First-principles data

Q: What does HSE06 on r2SCAN geometries give for an In atom (bonded to 6 O; 3.96 Å from the defect) at interstitial H (charge -1; as a hydroxyl; nearest metals Ga at 2.3 Å, In at 2.8 Å, In at 2.9 Å, In at 3.2 Å and In at 3.3 Å) in non-crystalline InGaZnO4 (remark: such values missed their lab check, which had only other elements; a learned potential made the glass; it may ionize in a larger cell; metals trap two of the electrons, and in HSE06 such forms are almost never as stable as charge +1)?
A: The ¹¹⁵In NQCC (C_Q) is 140 MHz.